First-principles data

formula & system & method & remark & AR_↑ [fΩ m²] & spin-down specific resistance [fΩ m²] \\
\hline
Co_Ru substitution at the Σ3 (111)[1-10] STGB in CsCl-type RuAl & 6.49 solute atoms per nm² & r²SCAN + Landauer transport & this method missed its lab check on pure metals' clean boundaries; the functionals differ widely on the added resistance; what a magnetic solute adds depends strongly on the functional; the functionals differ on the solute's moment; may not be converged & 2.19 & 5.18 \\
fcc Cu(111) / Ti-terminated Mn5Si3-type Ti5Si3(10-10) junction & listed from the bottom up, matched at 20:3 surface cells, strained by up to 1.8%, each crystal's close-packed rows turned from the last one's by 3° & PBEsol + Landauer transport & the same calculation in r2SCAN missed its lab check on sharp joins of pure metals; an idealized interface; its magnetic state is unsure & 6.21 & 6.21 \\
CsCl-type NiAl(110) / about 10 Å of melt-quenched Ti3SiN4 / CsCl-type NiAl(110) junction & the lowest in energy of 3 small samples, listed from the bottom up, close-packed rows parallel & r²SCAN + Landauer transport & this method missed its lab check on sharp joins of pure metals; a learned potential made the glass; it has moments that may be an artifact & 10.9 & 11.3 \\
W(110)/Ti$_{2}$ON/W(110) heterostructure with bcc W and a melt-and-quench Ti$_{2}$ON layer of about 10 Å & the lowest in energy of 3 small samples, listed from the bottom up, close-packed rows parallel & PBEsol + Landauer transport & the same calculation in r2SCAN missed its lab check on sharp joins of pure metals; a learned potential made the glass; the film has reacted with the leads; its magnetic state is unsure & 10.2 & 10.2 \\
B20 CoSi(001) / 7 atomic planes of Ta-terminated rock-salt TaN(111) / B20 CoSi(001) junction & listed from the bottom up, matched at 5:12:5 surface cells, strained by up to 2.7%, each crystal's close-packed rows turned from the last one's by 7° then 7° & LDA + Landauer transport & the same calculation in r2SCAN missed its lab check on sharp joins of pure metals; an idealized interface; may not be converged; sensitive to the cell, as the crystal has few channels; its magnetic state is unsure & 59.2 & 59.2 \\
Mn at the Σ7 (111) twist grain boundary in fcc Cu & substituting for Cu, 0.86 solute atoms per nm² & LDA + Landauer transport & the same calculation in r2SCAN missed its lab check on pure metals' clean boundaries; the solute changed the boundary's structure; the functionals differ widely on the added resistance; what a magnetic solute adds depends strongly on the functional; may not be converged & 0.223 & 0.301 \\
Mn_Al substitution at the (101)[010] STGB in θ-CuAl$_{2}$ & 1.08 solute atoms per nm² & r²SCAN + Landauer transport & this method missed its lab check on pure metals' clean boundaries; a lower structure of the clean boundary exists; what a magnetic solute adds depends strongly on the functional; may not be converged & 1.38 & 1.51 \\
hcp Ti (31-41) twin boundary & - & PBEsol + Landauer transport & the same calculation in r2SCAN missed its lab check; may depend on the cell's size; its magnetic state is unsure & 5.42 & 5.42 \\
Σ19 (116)[1-10] symmetric tilt grain boundary in bcc V & - & PBEsol + Landauer transport & the same calculation in r2SCAN missed its lab check; its magnetic state is unsure & 1.15 & 1.15 \\
contact between two (0001) faces of VSi$_{2}$ in the C40 structure with 7 fluorine atoms per square nanometer in between & listed from the bottom up, close-packed rows parallel & r²SCAN + Landauer transport & this method missed its lab check on sharp joins of pure metals; an idealized interface; its magnetic state is unsure; a lower structure may exist & 13.6 & 16.8 \\
Cu(111)/RuAl(110) interface (fcc/CsCl structure) & listed from the bottom up, matched at 18:8 surface cells, strained by up to 1.3%, close-packed rows parallel & LDA + Landauer transport & the same calculation in r2SCAN missed its lab check on sharp joins of pure metals; an idealized interface; its magnetic state is unsure & 1.99 & 1.99 \\
manganese substituted for silicon at the (110) twin boundary in MnP-structured NiSi & 1.47 solute atoms per nm² & r²SCAN + Landauer transport & this method missed its lab check on pure metals' clean boundaries; what a magnetic solute adds depends strongly on the functional; may not be converged & 2.56 & 2.71 \\